Simulation summary

According to r²SCAN+rVV10, Rb2GdTbTe4 (space group #164) has an atomic volume of 37 A^3/atom.
According to r²SCAN, Ti3Mn3GeSi2 (space group P-62m) has a real relative permittivity (n² − k²) at 633 nm of -2.2 and an Im(ε) at 633 nm of 26.
At the r²SCAN level, NaScSeS (space group R3m) shows an elastic shear modulus of 35.0 GPa, a Young's modulus of elasticity of 85.7 GPa, a Poisson's ratio σ of 0.22, a density of 3.46 g/cm³, a bulk modulus under hydrostatic loading of 51.0 GPa and a universal elastic anisotropy index of 0.34.
At the r²SCAN level, Ca8AuZn2 (space group #8) shows an atomic volume of 34 A^3/atom.
At the r²SCAN level, La2YAu (space group #44) shows a volume-normalised absorption cross-section of a small spherical particle in water over 400–700 nm of 20 μm²/μm³ and a volume-normalised absorption cross-section of a small spherical particle in water over 700–1350 nm of 5.4 μm²/μm³.
At the r²SCAN level, Mg3GaAl (space group #71) shows a Fermi-level density of states of 0.32 per eV per atom.
At the r²SCAN level, Ba2Cr5S10 (space group #2) shows a Fermi-level density of states of 0.27 per eV per atom.
According to r²SCAN, Sc5Pt4In (space group #123) (remark: metallic, and in good metals electrons carry most of the heat) has a K/G of 3.01, a speed of sound (longitudinal) of 4.14 km/s, a shear-wave speed c_s of 1.98 km/s, an average sound speed v_avg of 2.23 km/s, a Debye temperature T_D of 250 K and a lower limit of lattice thermal conductivity of 0.64 W/mK.
At the r²SCAN level, Pa3NpN7 (space group Cmcm) shows an average Pa Bader charge of 2.63 e, an average Np Bader charge of 2.36 e and an average N Bader charge of -1.46 e.
According to r²SCAN+rVV10 shifted to the HSE06 gap, Fr2TeCl4 (space group #139) has a n(E ⊥ c) at 589 nm of 1.98 and a n (E ∥ c, λ = 589 nm) of 1.66.
According to r²SCAN+rVV10, (C6H8N2)(C6I2F4) (space group #2) has a K/G of 2.32, a speed of sound (longitudinal) of 3.03 km/s, a shear-wave speed c_s of 1.59 km/s, an average sound speed v_avg of 1.77 km/s, a Debye temperature T_D of 230 K and a lower limit of lattice thermal conductivity of 0.65 W/mK.
According to r²SCAN with spin–orbit coupling, C16H14Br2N2 (space group P21/c) has a VB spin splitting of 0.00 meV, a valence-band spin-splitting coefficient α of 0.00 eV Å, a spin-splitting energy ΔE (CB) of 0.00 meV and a spin-splitting coefficient α_CB of 0.00 eV Å.
According to r²SCAN+rVV10, CsRb2TlCl4 (space group P2/m) has an E_hull of 31 meV per atom, an E_coh per atom of 3.25 eV/atom, a density of 3.76 g/cm³ and a formation energy per atom including spin-orbit coupling of -1.976 eV/atom.
At the HSE level, 33R-SiC shows a calculated lowest direct bandgap of 4.12 eV and a calculated electronic band gap E_g with SOC included of 2.88 eV. Experimentally, SiC (R3m) has a band gap of 3.01 eV (33R, 4.2 K, indirect, exciton gap (exciton binding energy not added)). Experimentally, SiC (3C, F-43m) has a smallest direct gap of 6.0 eV (298 K).
According to r²SCAN, Ca2Ag2Ge (space group #12) has a 450 nm reflectance of 52 %, a 550 nm reflectance of 50 %, a 633 nm reflectance of 51 % and a 650 nm reflectance of 51 %.
At the r²SCAN level, Sc6CuAl5 (space group #65) shows a minimum Sc–Cu interatomic distance of 2.85 Å and a minimum Sc–Al interatomic distance of 2.88 Å.
According to r²SCAN, Sc3RhCu2 (space group #164) has a minimum Sc–Cu interatomic distance of 2.78 Å and a minimum Sc–Rh interatomic distance of 2.78 Å.
At the r²SCAN+rVV10 level, Ag2HgSnS4 (space group #121) shows an ab-plane effective electron mass of 0.078 m0 and an electron effective mass along c of 0.11 m0.
At the r²SCAN level, Y2IrB6 (space group #55) shows a volume-normalised absorption cross-section of a small spherical particle in water over 400–700 nm of 12 μm²/μm³ and a volume-normalised absorption cross-section of a small spherical particle in water over 700–1350 nm of 6.7 μm²/μm³.
At the r²SCAN level, Pd8In2Bi (space group #12) shows a minimum Pd–In interatomic distance of 2.71 Å and a minimum Pd–Bi interatomic distance of 2.75 Å.
At the r²SCAN+rVV10 level, C14H10BrN3 (space group #9) shows an electron eff. mass (2° off the (100) normal) of 3.6 m0, an electron mass 2° off the c-axis of 9.6 m0 and an electron effective mass along [010] of 16 m0.
According to r²SCAN shifted to the HSE06 gap, NaCaVO4 (space group Cmcm) has a direct absorption edge (α = 1 μm⁻¹) of 5.38 eV, a calculated absorption threshold measured from the band-gap energy of 0.01 eV, a direct absorption edge (α = 10 μm⁻¹) of 5.57 eV, a direct contribution to the absorption coefficient at 589 nm of 0.00 per μm and an ideal PCE at 0.5 μm absorber thickness (direct transitions only) of 0.0 %.
According to r²SCAN, BaNi6B4 (space group #164) has an E_f of -0.3 eV/atom.
According to GW (G0W0 from HSE06), Cu2ZnSnTe3Se (space group Cm) has a quasiparticle weight at the valence band maximum of 0.74 and a quasiparticle weight at the conduction band minimum of 0.76.